* (111) L12 Fe₃Ga surface, 6.2-Å-thick slab: PBEsol work function 5.0 eV
* (001) epsilon-CoSi surface, 4.4-Å-thick slab: PBE+D2 work function 4.6 eV; vs lab value: CoSi (P213): work function = 4.87 eV (polycrystal)
* TaNbC in P3m1, (11-20) surface, 4.7 Å film: PBEsol work function 3.6 eV
* (110) B2 ScAg surface in No. 221, 7.3-Å-thick slab: PW91 work function 3.1 eV
* zirconium platinum silicide (ZrPtSi) in No. 216, (110)-oriented surface, 6.4-Å-thick slab: PBEsol work function 4.0 eV
* (112̄0) ordered Hf₀.₅Zr₀.₅N surface in No. 187, 7.9-Å-thick slab: r2SCAN work function 4.0 eV
* (101) intermetallic RhPb₂ surface in No. 140, 8.9-Å-thick slab: PBEsol work function 4.1 eV
* tungsten vanadium oxide (WVO₄) in No. 65, (010)-oriented surface, 6.9-Å-thick slab: PBE work function 5.2 eV
* (112̄0) ordered Ta₀.₅Nb₀.₅N surface in No. 187, 7.3-Å-thick slab: PBEsol work function 4.3 eV
* (100) ordered Ba₀.₅Sr₀.₅Si₂ surface in No. 119, 9.0-Å-thick slab: PBEsol work function 3.0 eV
* (001) FeB-type ZrSi surface, 7.9-Å-thick slab: PBEsol work function 4.0 eV
* PdNb2S6 in C2/m, sheet, 1 layer: revPBE work function 5.6 eV
* (110) CuAu-type LiBi surface, 11.8-Å-thick slab: PBEsol work function 4.0 eV
* B2 MgAu in Pm-3m, (110) surface, 4.7 Å film: PBE work function 3.9 eV
* manganese phosphide (MnP), (001) slab, film thickness ~9 Å: PBEsol (remark: doubtful: a missing or small moment may come from starting with too little spin, or none) work function 5.1 eV
* (110) intermetallic MnFe surface in No. 221, 3.9-Å-thick slab: LDA (remark: doubtful) work function 3.9 eV
* Ca2PdCd in Amm2, (010) surface, 4.2 Å film: PBE work function 2.9 eV
* (112̄0) intermetallic CuAl₃ surface in No. 166, 7.1-Å-thick slab: PBEsol work function 4.0 eV
* (100) W₃Ge₂Si₄ surface in No. 12, 4.0-Å-thick slab: PBE work function 4.5 eV
* rutile WO2 in P42/mnm, (100) surface, 15.0 Å film: WC work function 5.9 eV; vs lab value: WO2 (P21/c): work function = 4.95 eV
* palladium nickel silicide (PdNiSi₂) in No. 31, (010)-oriented surface, 10.7-Å-thick slab: PBEsol work function 4.8 eV
* vanadium carbide (V₂C) in No. 164, (101̄0)-oriented surface, 9.9-Å-thick slab: PBEsol work function 3.3 eV
* (100) Ti₃CN₂ surface in No. 12, 13.5-Å-thick slab: r2SCAN work function 3.5 eV
* NbSSe in No. 160, 2D slab, layer count 1: vdW-DF (remark: doubtful) work function 5.8 eV
* (001) ordered Hf₀.₆Zr₀.₄ surface in No. 12, 7.2-Å-thick slab: PBE work function 3.6 eV
* CuTe, neutral Te-on-Cu antisite in a sheet, 32-atom cell: PBE (remark: doubtful) work function 4.7 eV
* intermetallic Th₂Ag, (101) slab, approximately 9 Å thick, with Au on the outermost Ag sites: PBEsol work function 3.4 eV
* (112̄0) hcp Cu surface, 7.7-Å-thick slab: PBEsol work function 4.2 eV; vs lab value: Cu (Fm-3m): work function = 4.7 eV (photoelectric)
* (112̄0) Ti₂InC MAX phase surface, 7.8-Å-thick slab: PBE work function 3.0 eV
* hafnium palladium silicide (HfPdSi) in No. 62, (001)-oriented surface, 3.8-Å-thick slab: PBEsol work function 3.7 eV
* tantalum titanium oxide (TaTiO₄) in No. 65, (010)-oriented surface, 10.2-Å-thick slab: PBE work function 4.2 eV
* Co2HfSi2 in I4/mmm, (100) surface, 5.5 Å film: PBEsol work function 4.6 eV